monoclinic Ba₂SO₅ (space group C2) was studied in DFT-HSE06 (remark: doubtful: the cell and its end members may not have kept one structure), where its energy of mixing from BaO3 and BaS3 in the Aea2 structure equals -313.9 meV/atom.
Within DFT-r2SCAN, BaS2O (space group Aea2) (remark: doubtful: the cell and its end members may not have kept one structure) is found to have an energy of mixing from BaO3 and BaS3 in the Aea2 structure of 124.9 meV/atom.